Simulation summary

When substitutional Mn on the Al sublattice at the Σ9 (221)/[1-10] STGB in CsCl-type NiAl (solute on the Al site 2.7 Å away from the interface plane, boundary area of 0.74 nm² per solute atom) is calculated with DFT-r2SCAN (remark: not checked against measurements), the solute binding energy relative to a substitutional site in bulk NiAl, negative if bound is 0.05 eV.

When Co substituting for Al at the coincidence interface of NiAl(110) with Si-terminated 3C-SiC(111) (one solute atom per 1.16 nm², matched at 10:14 surface cells, rotated by 10.9°, SiC strained by 1.4% and -0.6%) is calculated with DFT-PBEsol (remark: not checked against measurements; an idealized interface, with no sites tried inside the SiC), the E_seg,min (from a substitutional site in bulk NiAl, negative if bound) is -0.33 eV.